Computed values

When an In atom (bonded to 6 O; 3.41 Å from the defect) at an O vacancy holding one H (charge +1; as H on metal; the missing O was bonded to 2 Ga and 1 Zn; nearest metals Ga at 1.9 Å, Zn at 2.4 Å, Ga at 2.9 Å, Ga at 3.0 Å and In at 3.5 Å) in amorphous InGaZnO4 is calculated with LAK on r²SCAN geometries (remark: such values missed their lab check, which had only other elements; a learned potential made the glass), the quadrupole coupling C_Q of ¹¹⁵In is 128 MHz.